Within PBEsol ΔSCF on r²SCAN+rVV10 geometries, a surface Ir atom (bonded to O and 9 Ir, and to In of the adsorbate; 1.2 Å below the adsorbate-free surface's top heavy atom; one of 3 alike) beside reacted InMe3 (split into CH3In (on Ir) and 2 × CH3 (on Ir)) on Ir(111)-(2×2)-O (θ = 1/4, fcc sites) (coverage 0.98 per nm²) (remark: its lab check passed, but had no case like this; other products may be lower) is found to have a core-level Ir 4f7/2 binding energy (from the Fermi level, calibrated to one measured line) of 60.66 eV and a core-level Ir 4f7/2 binding-energy shift (relative to the substrate's own line) of -0.15 eV.